Computed values

Task: estimate the PBEsol (partly with r2SCAN force constants) + T-matrix result for Ca replacing C (CaC) in 3C-silicon carbide (+3 charge state, spin 1/2, Ca relaxed off-center) (remark: not checked against measurements; the defect's scattering is probably a little low; a weak resonance can come from the cell's size; leaves out scattering by the defect's spin or reorientation; from a small supercell, whose images affect the defect strongly).
Answer: resonant phonon-scattering frequency 3.3 THz